Calculated properties

According to r2SCAN+rVV10, Pb(IO3)2 (lead iodate) in Pbcn has an electron effective mass along the c axis of 0.37 m0, a me* along b of 0.58 m0 and an electron effective mass along the a axis of 1.2 m0.
At the r2SCAN level, the 99Ru Mössbauer spectrum of Ga9La2Ru5 in I4/mmm shows a mean IS (vs. metallic Ru) of -0.56 mm/s.